Computed values

We ran r2SCAN on Bi2O5Sr2 (Ima2) and found that its average electronic permittivity εel is 4.85.
We ran HSE06+SOC on electrons in K2TiO3 (Cmcm) and found that its S at carrier concentration 1e+18 cm⁻³ and T = 900 K is -741 μV/K, its S at carrier concentration 1e+19 cm⁻³ and T = 900 K is -543 μV/K, its S at carrier concentration 1e+20 cm⁻³ and T = 900 K is -346 μV/K and its S at carrier concentration 1e+21 cm⁻³ and T = 900 K is -158 μV/K.
When poitevinite (CuSO4·H2O) is calculated with r2SCAN, the rms atomic displacement of copper per Cartesian direction at 298 K is 0.099 angstrom, the rms atomic displacement of hydrogen per Cartesian direction at 298 K is 0.169 angstrom, the rms atomic displacement of sulfur per Cartesian direction at 298 K is 0.086 angstrom and the rms atomic displacement of oxygen per Cartesian direction at 298 K is 0.112 angstrom.
We ran r2SCAN on BaCaO6SrW (P-1) and found that its static dielectric constant κ is 24.3.